First-principles data

Crystal, Symmetry, System, Method, Remark, Result
BaSn2PAs, P4mm, -, PET-OMAD-S (machine-learned potential), -, formation energy per atom -0.28 eV per atom
tetragonal Bi3La2Ba3, No. 115, -, DFT (PBEsol), -, D(E) averaged from about 0.2 eV below to about 0.2 eV above EF 1.228 states/eV per atom
ordered GeSe0.5Te0.5, -, 2D sheet, DFT-LDA, doubtful, electron effective mass m* 0.35 m0
trigonal ordered Sn3.5Ge1.5C, No. 156, -, DFT (PBE), -, density 5.169 g/cc; average nearest-neighbour interatomic distance 2.454 Å; lattice parameter a 4.334 Å; c lattice constant 21.19 Å; avg. 1NN shell distance (C site) 2.102 Å
tetragonal AgAu2Co, No. 139, -, DFT (PBE), -, largest single-site spin moment (m_max) 1.870 Bohr magnetons
YSc2InN4, I4/mmm, -, DFT (PBEsol), doubtful, average high-frequency dielectric constant 10.39
Na2V6O15, Cm, -, PBE+U, -, "theoretical band gap on the k-point mesh, which may exceed the true gap (0 if below 0.1 eV) 0.41 eV"
ferroelectric TaLiO3, No. 161, -1% biaxial strain in the (0001) plane, DFT (PBE), -, strain perpendicular to the (0001) plane 0.613 %